Calculations on Li2CaAg2As2 [R-3m] with r2SCAN yield a DOS near E_F (about ±0.2 eV) of 0.071 states/eV per atom.

Calculations on RuCuP [F-43m] with MS1 yield a cell volume per atom of 13.3 Å³/atom.

Calculations on orthorhombic MgVO3 [Cmcm] with PBEsol+SOC yield a largest local spin magnetic moment μ_spin of 0.990 μ_B and a maximum absolute site-resolved orbital moment m_orb of 0.013 μ_B.

With r2SCAN+rVV10, we obtain for monoclinic HfZrSn2S4Se4 [C2/m] (remark: doubtful: it includes the strain energy of another functional's geometry) a formation enthalpy of -1.06 eV per atom.

With PBEsol, we obtain for cubic MoMnIrGe [F-43m] (remark: doubtful) a Poisson's ratio (Voigt–Reuss–Hill average) of 0.322, a longitudinal sound velocity v_l (polycrystalline) of 5.495 km s⁻¹, a S-wave velocity of the polycrystalline material of 2.814 km s⁻¹ and a θ_D from elastic constants of 392.6 K.

With PBEsol, we obtain for orthorhombic NaCa2Ga4 [Immm] (at the lattice parameters of SrCa2Ga4) a DOS near E_F (about ±0.2 eV) of 0.566 states/eV per atom.

With EAM (force field), we obtain for orthorhombic Co7Ni5 [Pmm2] (remark: without LO-TO splitting) an ω_max(Γ) of 318 cm-1.

Calculations on AgCoRhF6 [P312] with rSCAN yield a largest local spin magnetic moment μ_spin of 2.679 μ_B.

Calculations on cubic C4H12Br4FeP [F-43m] ((001) plane strained biaxially by +2%, remaining dimensions unchanged) with DSH yield a calculated band gap E_g of 6.04 eV.

With r2SCAN, we obtain for orthorhombic InGa3P2Sb2 [Cmm2] (ε_[100] = -3%, uniaxial) a cell parameter a of 8.059 angstrom, a lattice parameter b of 8.370 angstrom, a unit-cell parameter c of 5.995 angstrom, a ρ_calc of 5.170 g/cm³, an average nearest-neighbor distance of 2.483 angstrom and a minimum first-shell coordination distance d_min of Sb of 2.613 angstrom.

With HSE06+D3(BJ), we obtain for Hf3S5Te [P3m1] (+3.6% biaxial strain in the (0001) plane, other dimensions held) a calculated minimum direct band gap of 0.777 eV.

With PBEsol, we obtain for orthorhombic C3Si [Pmma] ((001) biaxial strain, ε = +1.5%) a cell volume per atom of 8.2 Å³/atom.

Calculations on ZnHgSSe [P3m1] (-3% biaxial strain in the (10-10) plane) with HSE06 yield a calculated band gap E_g of 1.23 eV.

Calculations on CaCdPH [P63mc] (-1% biaxial strain in the (0001) plane) with LDA yield a directionally averaged hole effective mass (harmonic mean) of 0.508 m_e.

Calculations on orthorhombic Al4B3P7 [Imm2] with PBE0 yield a calculated band gap E_g of 2.13 eV.

With r2SCAN, we obtain for monoclinic Ba3SrAu2O [C2/m] a cell volume per atom of 32.1 Å³/atom.

With r2SCAN, we obtain for rhombohedral ZrNb3Mo3Al [R3] a ρ_calc of 8.249 g/cm³, an average nearest-neighbor distance of 2.636 angstrom, a cell parameter a of 7.306 angstrom, a unit-cell parameter c of 8.946 angstrom and an average nearest-neighbor distance at the 12-coordinate Zr site of 2.894 angstrom.

With SCAN, we obtain for tetragonal Ir3Au [I4/mmm] a DOS near E_F (about ±0.2 eV) of 1.038 states/eV per atom and an average v_F of 4.032 10⁵ m/s.

With evGW0@r2SCAN, we obtain for AsS [C2/c] a calculated band gap E_g of 2.46 eV. In experiments on AsS (α-realgar, P21/c), the band gap is 2.4 eV.

Calculations on tetragonal Cd3HgS3Se [P4/mmm] with LAK yield a formation enthalpy of -0.53 eV per atom.

With PBEsol, we obtain for Mn2HgS2Te [Imm2] (remark: not the ground state) a frequency of the lowest Γ-point optical mode (negative values denote imaginary frequencies) of 33.85 cm-1.

Calculations on triclinic C4H4TlI3N2 [P-1] with r2SCAN+D3(BJ) (remark: doubtful) yield a m_e* of 1.92 m_e.

With PBEsol, we obtain for FeAu8 [I4/mmm] a cell volume per atom of 16.5 Å³/atom.

With TASK, we obtain for monoclinic ordered Mg0.5Cd0.5Cl [C2/m] (remark: doubtful) a m_e* of 0.18 m_e.

Calculations on TaMo15 [Pm-3m] (+1.5% biaxial strain in the (001) plane, other dimensions held) with SevenNet-0 (machine-learned potential) yield a strain energy of 11.12 meV/atom and an average in-plane normal stress (+ tensile, − compressive) of 7.166 GPa.

With MACE-MPA-0 (machine-learned potential), we obtain for tetragonal Ti4WN5 [I4/mmm] a stiffness matrix element C44 of 61.34 GPa, a Poisson's ratio (Voigt–Reuss–Hill average) of 0.317, a longitudinal sound velocity v_l (polycrystalline) of 7.414 km s⁻¹, a S-wave velocity of the polycrystalline material of 3.836 km s⁻¹ and a θ_D from elastic constants of 599.8 K.

With PBEsol, we obtain for cubic MnRuRhGe [F-43m] ((001) plane strained biaxially by -3%, remaining dimensions unchanged) a magnetic moment of 1.00 μB per atom.

With optB86b-vdW, we obtain for tetragonal MnPt5Ga4 [P4/mmm] (remark: doubtful: it includes the strain energy of another functional's geometry) a formation enthalpy of -0.47 eV per atom.

Calculations on tetragonal LiCd2AlSe4 [I-4] with SCAN+rVV10 yield a m_e* of 0.19 m_e.

With PBEsol+DMFT, we obtain for orthorhombic FeCoNi6 [Cmcm] ((010) biaxial strain, ε = -0.5%) a largest persistent d-electron local moment in the paramagnet of 2.532 μ_B and a maximum short-time (τ = 0) d-shell moment of 2.755 μ_B.

Calculations on rhombohedral RhO2 [R-3m] with MS-B86bl yield a calculated band gap E_g of 0.00 eV.

With PBE0, we obtain for trigonal LaScAl2O6 [P-3m1] (ε_[11-20] = +1%, uniaxial) an E_onset (α = 10 μm⁻¹) of 6.332 eV, a reflectance at 589 nm of 9.186 %, a refractive index at 589 nm of 1.870, an extinction coefficient at 589 nm of 0.000, a refractive index at 193 nm of 2.329 and an extinction coefficient at 193 nm of 0.193.